| compound | system | theory | remark | aa component of the electronic dielectric tensor | ε^∞_bb | optical-frequency dielectric constant for E ∥ c |
|---|---|---|---|---|---|---|
| perovskite polymorph of GdScO3 | (001) film, -1% epitaxial strain, P21/m structure, pseudocubic cell with a ≤ b | DFT-LDA | the same calculation in PBEsol on the r2SCAN+rVV10 structure missed its lab check | 4.97 | 4.69 | 4.96 |